Computed values

α-Al2O3 [R-3c], C on Al's site next to F on O's site, charge +3, spin 1/2, about C1 symmetry, nucleus: Al with 5 O at 1.81 to 2.00 Å, 2.0 Å from the atom with the most spin by PBEsol on HSE06 geometries => quadrupole coupling eQVzz/h of ²⁷Al 7.81 MHz, net spin on the atom (in its Voronoi cell) -0.004 electrons
w-aluminum nitride, Zn dopant on an Al site, charge 0, spin 1/2, about C3v symmetry, nucleus: Al with 4 N at 1.87 to 1.90 Å, 1.9 Å from the atom with the most spin, mean of 3 alike by DD-PBE0 on HSE06 geometries => quadrupole coupling eQVzz/h of ²⁷Al 4.86 MHz, net spin on the atom (in its Voronoi cell) -0.003 electrons